At the Boltzmann equation in r²SCAN+U level, Cr$_{3}$FeMn$_{2}$O$_{8}$ (space group R$\bar{3}$m) (temperature: 300) (remark: without scattering by spins) shows a κ$_{l}$,avg (300 K, phonon BTE, r2SCAN+U) of 26.16 W/(m·K), a κ$_{lat}$ along the lowest-conductivity axis (T = 300 K, BTE, r²SCAN+U) of 26.15 W/(m·K) and a r2SCAN+U Boltzmann-transport phonon thermal conductivity anisotropy factor (highest/lowest direction) at T = 300 K of 1.00.